Calculated properties

Task: estimate the HSE06+D3(BJ) result for NbTaS (P4mm).
Answer: atomic volume 15.8 Å^3/atom

Q: What does rigid-ion Morse (force field) give for NiTiO3 (R32) (-1.5% biaxial strain in the (0001) plane) (remark: not the ground state)?
A: The energy difference ΔE with respect to the unstrained lattice is 5.971 meV/atom and the mean in-plane normal stress in the tension-positive convention is -6.369 GPa.

Q: What does DFT-HSE06 give for Ge3Se2S (Amm2) (+0.8% biaxial strain in the (001) plane)?
A: The calculated E_gap is 0.00 eV.

Task: estimate the DFT-PBEsol result for thallium(I) orthovanadate (Imm2).
Answer: calculated minimum direct energy gap 2.405 eV

Task: estimate the PBEsol+DMFT result for IrCo5Pt2 (Amm2).
Answer: highest long-lived on-site d-electron moment in the paramagnetic (PM) phase 1.294 Bohr magnetons, maximum short-time (τ = 0) d-shell moment 1.784 Bohr magnetons and m*/m_band 2.393

Experimentally, SiC (phase not stated) has a refractive index of 2.67 (at 589 nm).
Task: estimate the mBJ result for silicon carbide (P3m1).
Answer: threshold energy for strong absorption (10 per micrometer) 5.570 eV, power reflection coefficient at 589 nm 18.64 %, n at 589 nm 2.520, extinction coefficient k at 589 nm 0.000, n at 193 nm 3.816 and extinction coefficient k at 193 nm 0.721

Q: What does HSEsol give for ZnRu4Ni2Hf (Amm2) (-0.75% biaxial strain in the (001) plane)?
A: The calculated E_gap is 0.00 eV.

Q: What does CHGNet 0.3.0 (machine-learned potential) give for Ca2ScBa3O9 (P-3m1) (remark: without LO-TO splitting)?
A: The highest-frequency Γ mode without LO–TO splitting is 645 cm⁻¹.

Task: estimate the WC result for HfZr2NbS8 (C222).
Answer: electronic density of states near the Fermi level (within about 0.4 eV) 0.368 states/eV per atom

Task: estimate the DFT-PBEsol result for Ag (Fm-3m) (-0.75% biaxial strain in the (110) plane).
Answer: electronic density of states near the Fermi level (within about 0.2 eV) 0.261 states/eV per atom, Fermi-surface average of v_F 14.25 10⁵ m/s, energy difference ΔE with respect to the unstrained lattice 0.906 meV/atom and mean in-plane normal stress in the tension-positive convention -1.364 GPa

Q: What does DFT-r2SCAN give for MnCs2F5 (P4/mmm) (+1.5% biaxial strain in the (001) plane, other dimensions held) (remark: not the ground state)?
A: The net magnetic moment μ is 0.50 μ_B/atom.

Experimentally, unstrained AgInSe2 (chalcopyrite, I-42d) has a = 6.091, c = 11.712 Å and a density of 5.8 g/cm³.
Task: estimate the DFT-HSE06 result for chalcopyrite silver indium selenide (+1% biaxial strain in the (110) plane).
Answer: a 6.167 Å, lattice parameter c 12.02 Å, ρ_calc 5.533 g/cm^3, mean nearest-neighbour distance 2.627 Å, minimum first-shell coordination distance d_min of Ag 2.682 Å and longest Ag–X distance (X = first-shell neighbor) 2.688 Å

Q: What does SevenNet-0 (machine-learned potential) give for copper stannate (R-3)?
A: The frequency of the lowest Γ-point optical mode (negative values denote imaginary frequencies) is 76.15 cm⁻¹.

Q: What does rev-vdW-DF2 give for SnMo3S2Se4Te2 (P3m1)?
A: The electronic density of states near the Fermi level (within about 0.4 eV) is 0.215 states/eV per atom.

Q: What does PBEsol+D3(BJ) give for ZnCdMg2S4 (P3m1) (P3m1 order with 40% unlike pairs) (remark: doubtful: it includes the strain energy of another functional's geometry)?
A: The relative energy vs. the P3m1 ordering with 20% heteroatomic pairs is 0.929 meV/atom.

Task: estimate the DFT-PBEsol result for CoFe3Nb2 (P63/mmc) (at 4 GPa).
Answer: a 4.660 Å, lattice parameter c 7.758 Å, ρ_calc 9.386 g/cm^3, mean nearest-neighbour distance 2.452 Å, minimum first-shell coordination distance d_min of Co 2.373 Å and longest Co–X distance (X = first-shell neighbor) 2.373 Å

Task: estimate the BEEF-vdW result for SnReMo2S8 (Pmm2) (Pmm2 order with 57% unlike pairs).
Answer: calculated E_gap 0.00 eV

Task: estimate the rev-vdW-DF2 result for IrBaSiO6 (P312).
Answer: calculated E_gap 0.00 eV

Task: estimate the DFT-HSE06 result for Fe2TaSc2 (Cmmm).
Answer: electronic density of states near the Fermi level (within about 0.2 eV) 0.369 states/eV per atom

Task: estimate the MACE-MPA-0 (machine-learned potential) result for In2Sr2O2S3 (C2/m).
Answer: frequency of the lowest Γ-point optical mode (negative values denote imaginary frequencies) 73.85 cm⁻¹

Q: What does DFT-PBEsol give for Al2Cu2IrAg (Fmm2)?
A: The electronic density of states near the Fermi level (within about 0.2 eV) is 0.309 states/eV per atom.

Q: What does DFT-r2SCAN give for Sn3Pb3S4Se2 (C2/m)?
A: The heat of formation is -0.53 eV per atom.

Task: estimate the DFT-r2SCAN result for Zn4Ru2La3 (C2/m).
Answer: heat of formation -0.32 eV per atom

Task: estimate the LAK result for CdPb3Se4 (I4/mmm).
Answer: atomic volume 29.7 Å^3/atom